Calculations on neutral Si on the C site (Si_C) (site 2 of 3) in ordered Sn0.2Si0.8C (space group No. 119) (supercell size: 50 atoms) with HSE06@PBE yield a calculated largest Eg near the Fermi energy of 1.765 eV and a calculated ε(lowest unoccupied) − ε(highest occupied) of 1.765 eV.